Computed values

LDA run on wz-AlN with a cation-site B concentration of 8.33%, (0001) film at +3% biaxial strain, one quasi-random Al44B4N48 cell, uniform polarization reversal through the layered hexagonal structure finished: P_s along c (ΔP/2) = 124.8 μC cm⁻²
LDA run on TiO2:Al,Ta (rutile, 2 Al_Ti + 2 Ta_Ti in 8 f.u.), lowest arrangement found, stress-free, space group Imma, the ideal rutile cell's axes a ≤ b, single domain at 0 K and fixed strain (remark: the same calculation in r2SCAN+rVV10 missed its lab check; undoped rutile TiO2 comes out much too soft) finished: directionally averaged static relative permittivity ε_r = 66.5, ε_s along a = 53.6, static dielectric constant along b = 53.6, static ε_r along c = 92.4
transition-state theory on r2SCAN-D4//PBE0-D3(BJ) run on gas-phase reaction ZrCp2Me2 + NH3 → ZrCpMe2(NH2) + CpH (remark: not checked against measurements; the barrier from the reactants' complex may be much higher) finished: log10(k′/s⁻¹), with k′ the pseudo-first-order rate constant at 100 Pa co-reactant and 200 °C = -12.0, log10(k′/s⁻¹), with k′ the pseudo-first-order rate constant at 100 Pa co-reactant and 300 °C = -9.4, log10(k′/s⁻¹), with k′ the pseudo-first-order rate constant at 100 Pa co-reactant and 400 °C = -7.6
PBE0-D3(BJ)//ωB97X-D3(BJ) run on Cl⁻ production by DEA to gas-phase AlCl(AsH3) with Al(AsH3) as the neutral fragment (remark: not checked against measurements) finished: thermochemical threshold at 0 K = 1.38 eV
HSE06 on r2SCAN geometries run on 3C-SiC:As (F-43m, [As] = 1.8×10²¹ cm⁻³, 3.7% of Si sites), periodic array of neutral dopants, at the undoped r2SCAN lattice, no spin-orbit coupling (remark: this method missed its lab check) finished: theoretical band gap change of the undoped host at the same electron concentration in a jellium background = -0.076 eV, optical effective mass of the undoped host with the same number of electrons added in a jellium background = 0.363 m_0, Drude plasma frequency of the pristine host with the same electron concentration and a uniform compensating background = 2.61 eV
r2SCAN-D4//ωB97X-D3(BJ) run on the gas-phase dissociative electron attachment e⁻ + MoF(OH) → Mo(OH) + F⁻ (remark: not checked against measurements) finished: thermochemical threshold at 0 K = 2.11 eV
r²SCAN run on cubic HfN (Fm-3m), Ti_i diffusion (remark: not checked against measurements) finished: activation energy for migration in three dimensions = 0.82 eV, solution energy at the highest saddle point, relative to bulk Ti = 10.06 eV
PBEsol ΔSCF on r2SCAN+rVV10 geometries run on bare TiN(100), C atom (in C4F6; bonded to F and 2 C; one of 2 alike) of reacted octafluorocyclobutane (split into C4F6 (on Ti) and 2 × F (on Ti)), coverage 0.86 per nm² (remark: not checked against measurements; other products may be lower; a charge-transfer final state, so the main line may lie higher) finished: core-level C 1s binding-energy shift (relative to C bonded to 2 F and 2 C in gaseous C4F8, after adding the adsorbate-free surface's work function) = -6.26 eV